Computed values

| Compound | Space group | Case | Method | Result |
|---|---|---|---|---|
| Cu3 Ni1 Pt2 | I41/amd | (001) slab, 22.0 Å thick film | DFT (r2SCAN) | D(E) averaged from about 0.2 eV below to about 0.2 eV above EF 0.865 states/eV per atom |
| In1 Pd2 Zr1 | P4/mmm | (110) slab, 7.2 Å thick film | DFT (r2SCAN) | D(E) averaged from about 0.2 eV below to about 0.2 eV above EF 0.668 states/eV per atom |
| Zr2AgIn | P4/mmm | - | vdW-DF-C09 | D(E) averaged from about 0.2 eV below to about 0.2 eV above EF 0.798 states/eV per atom; average band velocity magnitude at EF 3.817 10⁵ m/s |
| Ca1 Ni2 P4 | Fddd | (010) slab, 11.5 Å thick film | DFT (r2SCAN) | D(E) averaged from about 0.2 eV below to about 0.2 eV above EF 0.409 states/eV per atom |
| ordered Mg2In2.5Ga0.5 | - | (001)-cut slab, about 14 Å thick, orientation given in the ordered crystal's axes, with aluminum in place of the outermost indium | HISS | D(E) averaged from about 0.2 eV below to about 0.2 eV above EF 0.333 states/eV per atom |
| Pt2NiAgAl6 | P3m1 | (11-20) surface, 8.4 Å film | hybrid DFT (HSE06) | D(E) averaged from about 0.2 eV below to about 0.2 eV above EF 0.268 states/eV per atom |
| Nb1 W1 | - | (111)-cut slab, thickness: approx. 7 Å | AM05 | D(E) averaged from about 0.2 eV below to about 0.2 eV above EF 1.057 states/eV per atom |
| Al4 Ge1 Pt1 | P4/mmm | (101) slab, 13.8 Å thick film | DFT (r2SCAN) | D(E) averaged from about 0.2 eV below to about 0.2 eV above EF 0.170 states/eV per atom |